Task: estimate the TASK result for Ta2CrIr (P4/mmm, tetragonal) (external pressure of 16 GPa).
Answer: DOS within ~0.2 eV of E_F 0.557 states/eV per atom and average Fermi velocity 4.402 10⁵ m/s

Q: What does revTPSS give for Ru2NiAl3 (P-3m1) (at 2.5 GPa)?
A: The DOS within ~0.2 eV of E_F is 0.227 states/eV per atom.

Task: estimate the SG4 result for CaScSe2 (P4/mmm, tetragonal) (at the lattice parameters of CaYSe2).
Answer: DOS within ~0.2 eV of E_F 0.445 states/eV per atom and average Fermi velocity 5.297 10⁵ m/s

Task: estimate the BEEF-vdW result for YZrZn2 (Amm2, orthorhombic).
Answer: DOS within ~0.2 eV of E_F 1.293 states/eV per atom and average Fermi velocity 2.154 10⁵ m/s

Q: What does revTPSS give for NbTaW2Si2 (Fmm2, orthorhombic) (at the lattice parameters of HfTaW2Si2)?
A: The DOS within ~0.2 eV of E_F is 0.778 states/eV per atom.

Task: estimate the WC result for Zr3Ga (P6_3/mmc, hexagonal).
Answer: DOS within ~0.2 eV of E_F 0.884 states/eV per atom

Task: estimate the r2SCAN+D3(BJ)-ATM result for ZrNbSn (I4/mmm, tetragonal).
Answer: DOS within ~0.2 eV of E_F 0.520 states/eV per atom

Task: estimate the GGA-PBEsol result for CaPd2P2 (P4/mmm, tetragonal).
Answer: DOS within ~0.2 eV of E_F 0.343 states/eV per atom, G_Hill 45.40 GPa, Young's modulus E in the Hill approximation 120.9 GPa, c11 187.6 GPa, c12 73.60 GPa and c13 80.80 GPa